Simulation summary

HSE06 gives cubic Rb<sub>2</sub>PdF<sub>6</sub>(111) surface (space group Fm-3m, cubic) (slab thickness = 14.8 Å) a theoretical E<sub>g</sub> of 4.77 eV. N12-SX gives rhombohedral KIrSe<sub>2</sub>(11-20) surface (space group R-3m, rhombohedral) (slab thickness = 11.6 Å) a theoretical minimum direct band gap of 1.206 eV. r2SCAN+SOC predicts that Pt substituting for Au (next to 10 Au and 2 Ni) in NiAu7 (space group Fm-3m) (1 in 28) has an energy of substitution of 0.00 eV. r2SCAN+rVV10 gives tetragonal Pb<sub>3</sub>Sn<sub>2</sub>S<sub>4</sub>Se (space group I4mm, tetragonal) (remark: doubtful: the gap is so narrow that the bands may be crossed or inverted) a theoretical minimum direct band gap of 0.081 eV. r2SCAN gives Sn on the Ga site (site 2 of 2) in monoclinic In<sub>3</sub>Ga<sub>2</sub>P<sub>4</sub>As (space group Cm, monoclinic) (1-in-6 replacement) a unit-cell parameter a of 13.56 Å, a cell parameter along the b axis of 4.121 Å, a c-axis lattice parameter of 10.06 Å, an average of the 4 shortest interatomic distances from the doping site of 2.571 Å and a ΔV<sub>atom</sub>/V<sub>atom</sub> of 2.781 %. PBEsol gives a neutral S vacancy (site 1 of 3) in Ho3CuSiS7 (space group P63) (24-atom cell) (remark: doubtful) a total spin magnetic moment of the cell of 23.56 Bohr magnetons and a maximum spin magnetic moment on a single atom of 3.702 Bohr magnetons. v2-sregTM gives monoclinic Mg<sub>12</sub>Nd (space group C2/m, monoclinic) a D(E) averaged from about 0.4 eV below to about 0.4 eV above E<sub>F</sub> of 0.530 states/eV per atom, a spin polarization near E<sub>F</sub> of 19.37 % and a maximum spin magnetic moment on a single atom of 3.173 Bohr magnetons. PBEsol gives orthorhombic ordered Si<sub>0.75</sub>Ge<sub>0.25</sub> (space group Fmm2, orthorhombic) (remark: doubtful: the gap is so narrow that the bands may be crossed or inverted) a theoretical E<sub>g</sub> of 0.03 eV. HSE06 predicts that Fe substituting for Mn in TiMoMn4 (space group F-43m) (1 in 16) (remark: doubtful: it includes the strain energy of another functional's geometry) has an energy of substitution of -0.33 eV. MGGAC predicts that rhombohedral HfTiV<sub>2</sub>N<sub>4</sub>(11-20) surface (space group R3m, rhombohedral) (slab thickness = 6.0 Å) has a D(E) averaged from about 0.2 eV below to about 0.2 eV above E<sub>F</sub> of 0.542 states/eV per atom. PBEsol gives tetragonal WCo<sub>8</sub> (space group I4/mmm, tetragonal) a D(E) averaged from about 0.4 eV below to about 0.4 eV above E<sub>F</sub> of 1.257 states/eV per atom, a spin polarization near E<sub>F</sub> of -44.57 % and a maximum spin magnetic moment on a single atom of 1.298 Bohr magnetons. rVV10 gives rhombohedral Sn<sub>2</sub>O<sub>3</sub> (space group R-3, rhombohedral) a conduction-band effective mass of 1.20 mₑ. PBEsol predicts that a neutral Zn vacancy (next to 4 Te) in monoclinic Hg<sub>2</sub>Zn<sub>2</sub>STe<sub>3</sub> (space group Cm, monoclinic) (supercell size: 32 atoms) has a theoretical energy gap between occupied and unoccupied states of 0.000 eV. HISS predicts that trigonal Zr<sub>3</sub>TaW<sub>8</sub> (space group P3m1, trigonal) has a volume of 18.1 Å³/atom. r2SCAN predicts that tetragonal Mg<sub>5</sub>La<sub>2</sub>Y(110) surface (space group I4/mmm, tetragonal) (slab thickness = 7.7 Å) has a D(E) averaged from about 0.2 eV below to about 0.2 eV above E<sub>F</sub> of 1.104 states/eV per atom. HSE06 gives a thin (110)-oriented layer of TaPt (approximately 9 Å in thickness, {11-22}-oriented with respect to the parent hexagonal axes) a theoretical E<sub>g</sub> of 0.00 eV.